Computed values

RPBE gives host Si-O bond close to the interface of an amorphous Y2O3 film on amorphous SiO2 (0.7 Å into the amorphous SiO2 from interface 1, total charge 0, reaction: Si-O + H2 → Si-H + H-O) (remark: one path at one site in one model; may include a change elsewhere in the stack; not checked against measurements) an energy of the initial state with respect to the neutral site plus free H2 of 0.75 eV, a ΔE_TS vs. neutral site + H2(g) of 2.01 eV and a formation energy of the final state from the neutral site and gas-phase H2 of 0.73 eV.

r²SCAN+rVV10 predicts that an unbroken Zr-O bond near the interface of monoclinic ZrO2(001) on top of amorphous SiO2 (0.3 Å into the monoclinic ZrO2 from interface 1, total charge 0, reaction: Zr-O + H2 → Zr-H + H-O) (remark: one path at one site in one model; not checked against measurements) has an energy of the initial state with respect to the neutral site plus free H2 of -0.11 eV, a ΔE_TS vs. neutral site + H2(g) of 1.56 eV and a formation energy of the final state from the neutral site and gas-phase H2 of 1.04 eV.

r²SCAN+rVV10 gives a vacant O site near the amorphous HfO2/monolayer WSe2 interface (6.3 Å into the amorphous HfO2 from interface 1, total charge 0, reaction: among the atoms of the O vacancy + H2, a step that breaks Hf-O, Hf-O, Hf-O and Hf-H and forms Hf-H and Hf-O) (remark: one path at one site in one model; the start was held apart, and is no minimum; the H2 is bound to the site; the start differs between HSE06 and r2SCAN; not checked against measurements) an energy of the initial state with respect to the neutral site plus free H2 of 0.23 eV.

hybrid DFT (HSE06) predicts that O vacancy near the amorphous Hf0.5Zr0.5O2/amorphous SiO2 interface (5.4 Å into the amorphous SiO2 from interface 1, total charge 0, reaction: Si-Si + H2 → Si-H + H-Si) (remark: one path at one site in one model; not checked against measurements) has an energy of the initial state with respect to the neutral site plus free H2 of -0.02 eV and a ΔE_TS vs. neutral site + H2(g) of 3.36 eV.

DFT (r2SCAN) gives a regular Ga-O bond near the interface of SiO2 on the polar faces of GaN (0.0 Å into the GaN from interface 1, the Ga face, (0001), of GaN against SiO2, total charge 0, reaction: Ga-O + H2 → Ga-H + H-O) (remark: one path at one site in one model; an end point may not be fully relaxed; not checked against measurements) an energy of the initial state with respect to the neutral site plus free H2 of -0.03 eV, a ΔE_TS vs. neutral site + H2(g) of 0.08 eV and a formation energy of the final state from the neutral site and gas-phase H2 of -0.86 eV.

r²SCAN+rVV10 gives an O vacancy near the interface of SiO2 on the polar faces of 4H-SiC (model 3) (0.6 Å into the amorphous SiO2 from interface 2, the C face, (000-1), of 4H-SiC against SiO2, total charge 0, reaction: Si-C + H2 → Si-H + H-C) (remark: one path at one site in one model; may include a change elsewhere in the stack; not checked against measurements) an energy of the initial state with respect to the neutral site plus free H2 of -0.02 eV, a ΔE_TS vs. neutral site + H2(g) of 2.73 eV and a formation energy of the final state from the neutral site and gas-phase H2 of 0.51 eV.

r²SCAN+rVV10 predicts that an O vacancy near the interface of orthorhombic Hf0.5Zr0.5O2(100) on amorphous Al2O3 (2.3 Å into the amorphous Al2O3 from interface 1, total charge 0, reaction: the O vacancy + H2 → 2 H on its cations) (remark: one path at one site in one model; not checked against measurements) has an energy of the initial state with respect to the neutral site plus free H2 of 0.46 eV, a ΔE_TS vs. neutral site + H2(g) of 1.29 eV and a formation energy of the final state from the neutral site and gas-phase H2 of -0.78 eV.

HISS predicts that a regular Si-N bond near the interface of Si3N4 on the polar faces of Al0.25Ga0.75N (1.1 Å into the amorphous Si3N4 from interface 2, the N face, (000-1), of Al0.25Ga0.75N against Si3N4, total charge 0, reaction: Si-N + H2 → Si-H + H-N) (remark: one path at one site in one model; the bonds that change differ from those named; not checked against measurements) has an energy of the initial state with respect to the neutral site plus free H2 of 0.15 eV, a ΔE_TS vs. neutral site + H2(g) of 2.48 eV and a formation energy of the final state from the neutral site and gas-phase H2 of 0.04 eV.